DFT results

amorphous indium gallium oxide with an atomic In:Ga ratio of 1:1, Ga atom (bonded to 5 O; 3.42 Å from the defect) at an O vacancy holding two H (charge 0; as two H on metals; the missing O was bonded to 2 In and 2 Ga; nearest metals Ga at 2.2 Å, Ga at 2.2 Å, In at 2.3 Å, In at 2.8 Å and In at 3.4 Å) by r2SCAN meta-GGA (remark: such values missed their lab check; a learned potential made the glass) → C_Q (e²qQ/h) of ⁷¹Ga -14.9 MHz, quadrupolar asymmetry parameter ηQ 0.35